* Pt₃ZnPbSb (Amm2): HSE06 N(E) within ~0.4 eV of EF 0.276 states/eV per atom, alloy formation enthalpy from the Cmcm parent compounds Pt₃ZnSb₂ and Pt₃ZnPb₂ 0.678 meV/atom
* MnP-type WP (Pnma): PET-OMat-S (machine-learned potential) E_f -0.36 eV per atom